Computed values

| crystal | space group | case | functional | remark | energy relative to the Imm2 order with 37% unlike pairs [meV/atom] |
|---|---|---|---|---|---|
| Sc2InAl2N5 | Imm2 | Imm2 order with 68% unlike pairs | HSE06 | doubtful: it includes the strain energy of another functional's geometry | 39.67 |